Calculated properties

Within r2SCAN+rVV10, the band of the torsion of OH bonded to Si (one mode per cell) at the reacting site after the step O-SiMe3* + HfCl4 → O-HfCl3* + SiMe3Cl (earlier: SiMe3(NMe2) binds at O-H and loses NMe2 as HNMe2) on α-cristobalite SiO2(101) slab bearing 4.9 single silanols (≡Si-OH) per square nanometer of surface (A_cell = 1.6 nm²) (remark: not checked against measurements; the product may have lower forms) is found to have an infrared intensity (per cell, field normal to the surface) of 3.5 km/mol.